| formula | symmetry | case | method | remark | result |
|---|---|---|---|---|---|
| cubic InSb | F4̄3m, No. 216 | B substituting for In at an intrinsic stacking fault (ISF) on (111), q = 0 | r²SCAN (VASP) | not checked against measurements; the reference site may not be converged | E_seg at the site nearest the fault plane, negative for binding 0.041 eV; minimum segregation energy among sites near the fault, negative if attractive 0.002 eV |
| m-ZrO₂(1̄11) hydroxylated with 4.5 bridging OH nm⁻² | - | reaction O-H* + Hf(MeCp)2Me(OMe) → O-Hf(MeCp)2(OMe)* + CH4 (Hf(MeCp)2Me(OMe) = methoxo(methyl)bis(methylcyclopentadienyl)hafnium), supercell area 1.33 nm², p_gas = 10 Pa | transition-state theory on rev-vdW-DF2//r²SCAN+rVV10 | this method missed its lab check on sticking probabilities; includes a rearrangement of the surface; other bonds change too; with estimated vibrations | log10 of the net turnover frequency in s⁻¹ at 150 °C, neglecting competing reactions 3.0; log10 of the net turnover frequency in s⁻¹ at 250 °C, neglecting competing reactions 1.6; log10 of the net turnover frequency in s⁻¹ at 350 °C, neglecting competing reactions 0.7; log10 of the net turnover frequency in s⁻¹ at 450 °C, neglecting competing reactions 0.0 |
| non-crystalline In–Ga–Zn oxide with [In]:[Ga]:[Zn] = 1:3:2 | - | O atom (bonded to 2 Ga and 1 Zn; 2.86 Å from the defect) at an O vacancy holding two H (charge +2; as one H on metal and a hydroxyl; the missing O was bonded to 1 Ga and 3 Zn; nearest metals Ga at 1.7 Å, Zn at 2.1 Å, Zn at 2.2 Å, Zn at 2.7 Å and Ga at 3.0 Å) | LAK on r²SCAN geometries | such values missed their lab check; a learned potential made the glass; includes a lasting rearrangement of the glass | C_Q(¹⁷O) 5.39 MHz |
| quartz (SiO₂) | P3₂21, No. 154 | gallium-carbon pair (Ga_Si–C_O), charge 0, spin 1/2, about C1 symmetry, nucleus: O with 1 Si at 1.60 Å and 1 Ga at 1.77 Å, 3.08 Å from the atom with the most spin | HSE | - | isotropic hyperfine interaction with the oxygen-17 nucleus -3.40 MHz; anisotropic part b of the ¹⁷O hyperfine interaction (A∥ = a_iso + 2b) -1.70 MHz; quadrupolar coupling constant χ of oxygen-17 -4.61 MHz; asymmetry parameter η 0.71; net spin within the atom's Voronoi cell 0.009 electrons; Np↑ − Np↓ in the atom's PAW sphere 0.007 electrons |
| bare (1̄11)-oriented monoclinic HfO₂ surface | - | one impact of a neutral 35 eV Ar atom, incident along the normal, aimed at a point 0.1 Å from the highest Hf atom, on a line that passes 1.69 Å from O at the top and 0.10 Å from Hf 0.9 Å below the top, slab at 0 K, depths below the host's highest atom, negative above it | r²SCAN molecular dynamics | one trajectory, not a mean | kinetic energy (KE) of the substrate atoms at a simulation time of 32.7 fs 16.43 eV; kinetic energy (KE) of the substrate atoms at a simulation time of 40.7 fs 16.27 eV; kinetic energy (KE) of the substrate atoms at a simulation time of 48.3 fs 14.04 eV; kinetic energy (KE) of the substrate atoms at a simulation time of 55.8 fs 12.76 eV; kinetic energy (KE) of the substrate atoms at a simulation time of 98.2 fs 6.70 eV; kinetic energy (KE) of the substrate atoms at a simulation time of 181.8 fs 6.51 eV |
| nonpolar orthorhombic Pbcn polymorph of HfO₂ in which Nb occupies 6.25% of the metal positions and N occupies 3.12% of the anion positions | - | zero external stress, random alloy modelled by one Hf₃₀Nb₂O₆₂N₂ SQS | LDA | not checked against measurements | pseudocubic short-axis length 4.876 Å; intermediate pseudocubic lattice constant 5.139 Å; length of the longest pseudocubic cell edge 5.647 Å |
| C₂H₄ adsorbed on the clean, buckled-dimer Ge(100)-p(2×2) surface | - | molecular adsorbate, areal density 0.78 nm⁻² | RPBE-D3//r²SCAN+rVV10 | the same calculation in r2SCAN+rVV10 missed its lab check | E_ads (negative for stable adsorption) -0.85 eV |
| RhAl-on-RhAl(110) atomic layer deposition (thermal, Rh(CH₂CHCH₂)₃ → AlH₃(N(CH₃)₃), Al/Rh-terminated substrate) | - | doses: 10 Pa for 2 s then 100 Pa for 10 s, with 5 s purges | a mean-field microkinetic model on optB88-vdW//rev-vdW-DF2 (worse than guessing on published processes) | this model missed its lab check; the model has no sink for the precursor's carbon, so any that stays limits growth; the cycles deposit an excess of the co-reactant's metal, off the film's composition, with solid C favoured; the co-reactant alone keeps depositing its own metal | net Al gain per ALD cycle at a substrate temperature of 400 °C 1.1e+07 atoms/nm²; net Rh gain per ALD cycle at a substrate temperature of 400 °C 0.50 atoms/nm² |
| orthorhombic NiTiAs | Pnma, No. 62 | structure optimized with r2SCAN, axes chosen so that c > a > b | LAK + Boltzmann transport with a constant mean free path | the same calculation in r2SCAN missed its lab check | single-band carrier concentration at 295 K from the absolute value of the mean RH 3.91 ×10²² cm⁻³; carrier Hall mobility normalised to a mean free path of 1 nm at 295 K 0.754 cm²/Vs |
| bare AlN (101̄0) substrate | - | surface Al atom (bonded to 3 N, and to F of the adsorbate; 0.1 Å below the adsorbate-free surface's top heavy atom) beside intact adsorbed SF6, areal coverage of 1.08 per square nanometer | HSE06 ΔSCF on r²SCAN+rVV10 geometries | its lab check passed, but had no case like this; at best metastable, as a reacted form is lower | Al 2p3/2 BE shift from the substrate signal 0.98 eV |
| calcium–chromium neutral-atom pair in isolation | - | energetically most favorable electronic state identified | scalar-relativistic r²SCAN | - | energy of the next electron configuration found above the lowest at 0.9 Å separation 0.21 eV; energy of the next electron configuration found above the lowest at 1 Å separation 0.04 eV; energy of the next electron configuration found above the lowest at 1.1 Å separation 0.42 eV; energy of the next electron configuration found above the lowest at 1.2 Å separation 0.68 eV; energy of the next electron configuration found above the lowest at 1.3 Å separation 0.75 eV; energy of the next electron configuration found above the lowest at 1.4 Å separation 0.65 eV |
| a regular Al-O bond near the interface of amorphous Al2O3 on amorphous InGa3Zn2O8 | - | 0.8 Å into the amorphous Al2O3 from interface 2, total charge 0, reaction: Al-O + H2 → Al-H + H-O | r²SCAN | one path at one site in one model; not checked against measurements | forward activation energy 0.28 eV; Ea,rev 0.14 eV; energy difference between final and initial states, E_f − Ei 0.14 eV |
| orthorhombic NiSi | Pnma, No. 62 | fluorine-for-silicon substitution (F_Si) | RPBE | not checked against measurements | relative formation energy of F (most stable site = 0) under extreme Ni-rich conditions, at which a native defect forms at no energy cost 0.00 eV; relative formation energy of F (most stable site = 0) under extreme Si-rich conditions, at which a native defect forms at no energy cost 1.87 eV; formation energy relative to the most stable F site, at the midpoint of the chemical potential range 0.00 eV |
| aqueous conversion of [Ni(C2H5O7P2)(H2O)4]⁻ (octahedral, triplet, ligand bound by 2 phosphoryl O, protonated at alcohol O and phosphoryl O) to [Ni(C2H5O7P2)(H2O)3]⁻ (octahedral, triplet, ligand bound by 3 phosphoryl O, protonated at alcohol O and phosphoryl O) | - | balanced by liquid water; ligand, in any protonation state: 1-hydroxyethane-1,1-diphosphonate | PBE0-D3(BJ)/SMD//B3LYP-D4 with no outer waters | not checked against measurements | ΔG⦵ at 25 °C 5.9 kJ/mol |
| Si | - | substitutional magnesium (Mg_Si), charge +1, spin 3/2, about Td symmetry, nucleus: Si with 4 Si at 2.35 to 2.36 Å, 5.93 Å from the atom with the most spin, mean of 12 alike | PBEsol on HSE06 geometries | a mean over unlike nuclei or directions; the isotropic part lacks core polarization | isotropic part of the ²⁹Si hyperfine tensor -3.69 MHz; ²⁹Si dipolar hyperfine coupling T (A∥ = a_iso + 2T) -1.41 MHz |
| the reaction CH2CH* → CH2* + CH* on N-terminated ε-TaN(10-11) | - | - | rev-vdW-DF2 | this method missed its lab check | intrinsic activation energy of the surface step, from the adsorbed reactant 1.17 eV |
| the gas-phase ion-pair formation e⁻ + TiCl3(SMe) → TiCl2(SMe)⁺ (rearranged) + Cl⁻ + e⁻ | - | - | B2GP-PLYP-D3(BJ)//ωB97X-D3(BJ) | not checked against measurements | thermochemical threshold at 0 K 8.61 eV |
| gaseous MoF6 | - | 10 Pa mixed with 100 Pa of N₂ | unimolecular rate theory on PBE0-D3(BJ) | the same calculation in ωB97M-V missed its lab check on main-group rates | log10 of the upper-bound overall first-order rate of one-step unimolecular decomposition in s⁻¹ at 100 °C -30.3; log10 of the upper-bound overall first-order rate of one-step unimolecular decomposition in s⁻¹ at 200 °C -20.0; log10 of the upper-bound overall first-order rate of one-step unimolecular decomposition in s⁻¹ at 300 °C -13.2; log10 of the upper-bound overall first-order rate of one-step unimolecular decomposition in s⁻¹ at 400 °C -8.6; T(k_tot,upper = 0.01 s⁻¹) for one-step unimolecular decomposition 650 °C |
| non-crystalline In–Ga–Zn oxide with [In]:[Ga]:[Zn] = 1:1:4 | - | O atom (neighbours Zn at 1.95 Å (which has 4 O), Zn at 2.09 Å (4 O), Zn at 2.12 Å (5 O), In at 2.13 Å (5 O)), undefected host, quenched structure no. 1, broadening width 1 eV, energies corrected to reproduce the experimental peak in ZnO | r²SCAN with a full core hole | such values missed their lab check; a learned potential made the glass | oxygen K-edge photoabsorption onset (defined by σ reaching 0.25 Mb) 531.55 eV; normalized first moment of the O K-edge XAS spectrum over 528–548 eV 538.21 eV; location of the 1st of 2 maxima in the O K-edge absorption cross-section 537.1 eV; energy of the 2nd of 2 peaks in the O K-edge XANES 544.9 eV |
| gaseous GeMe(NH2)2⁺ | - | singlet, cation of: diamido(methyl)germanium | ωB97X-D3(BJ) | - | R_Ge–C 1.905 Å; centre-to-ligand Ge–N distance 1.746 Å; bond angle ∠(C–Ge–N) 122 degrees; N-Ge-N bond angle 116 degrees |
| HF-covered rutile TiO₂(110) (3.5 HF/nm², initially bare) | - | lateral cell area of 1.15 nm² | HSE06//r²SCAN+rVV10 | a rebuilt layer, which a real surface needn't reach; sensitive to the slab's thickness | highest occupied state of the slab's upper half relative to the vacuum level -8.53 eV; LUMO level of the upper half of the slab relative to vacuum -4.76 eV |
| amorphous Ta2O5 with 4.7 OH per nm² | - | reaction Ru(tmm)(CO)3 → Ru(tmm)(CO)2* + CO (Ru(tmm)(CO)3 = tricarbonyl(trimethylenemethane)ruthenium) at a full inhibitor layer of trimethoxy(propyl)silane (bound by Si(nPr)(OMe)3 + H* → SiC5H13O2* + CH4O; 1.6 per nm²), less one molecule per cell,, 1.27 nm² cell | r²SCAN+rVV10 | not checked against measurements; one patch of a glass that a learned potential made; the slab has a lower form | adsorbed-product state energy with respect to the isolated reactants 0.59 eV; reaction energy from the separated reactants to the separated products 0.81 eV |
| fragmentation of surface-bound CH₂C into surface-bound CH₂ and a carbon adatom on the silicon-terminated (021) face of C49 TiSi₂ (axes chosen so that a < c < b) | - | - | optB88-vdW//rev-vdW-DF2 | not checked against measurements | reaction energy with each species adsorbed separately -0.38 eV |
| reactant complex of the gas-phase oxidative addition Rh(acac)(CO) + NH3 → RhH(acac)(NH2)(CO) | - | singlet; acac: acetylacetonate | PBE0-D3(BJ)//ωB97X-D3(BJ) | not checked against measurements | enthalpy relative to the separated reactants at 298 K -160.6 kJ/mol |